Computed values

According to r2SCAN+rVV10//rev-vdW-DF2, Ru(CH3CH(CH2)CH3)F4(ads) on RuAl(100) (Al termination) (remark: the same calculation in rev-vdW-DF2 missed its lab check) has an E_form using solid Ru and CH4, HF and H2 gases as references of -2.50 eV.

At the HSE06 level, interstitial O in amorphous In-Zn oxide (In:Zn = 5:1) (at a site where it rests at charge 0 as a peroxide ion, with O bonded to In at 2.16 Å, In at 2.24 Å, and O bonded to In at 2.16 Å, In at 2.28 Å, Fermi level at the conduction band minimum, against ½O2) (remark: a learned potential made the glass; not checked against measurements, and a related check on crystals missed; one site in one model) shows an E^f (q = 0) of 0.60 eV.

At the HSE06 level, one N atom replacing one O atom in a-InGaZnO4 cooled at a rate of 270 K ps⁻¹ (at an O site originally bonded to Ga at 1.89 Å, Zn at 2.04 Å, Zn at 2.04 Å, Zn at 2.10 Å, Fermi level at the conduction band minimum, against ½N2 and ½O2) (remark: a learned potential made the glass; not checked against measurements, and a related check on crystals missed; a single hole may be bound too weakly; one site in one model; may include the glass's own relaxation) shows an E^f (q = 0) of 4.95 eV.

According to HSE06, a C vacancy near the interface of SiO2 on 4H-SiC(11-20) (3.8 Å into the 4H-SiC from interface 2, at a site bonded to 4 Si, Fermi level at the VBM of 4H-SiC, against graphite) (remark: one site in one model; a nearby site is lower; a lower state of another sort isn't counted; not checked against measurements) has a defect formation energy E_f for q = +1 of 3.14 eV.